When ZnCd2MgTe4 (space group #82) is calculated with HSEsol, the computed energy band gap is 2.07 eV.
We ran r2SCAN on Ta3InN6 (space group #12) (treated as non-magnetic) and found that its computed energy band gap is 0.99 eV.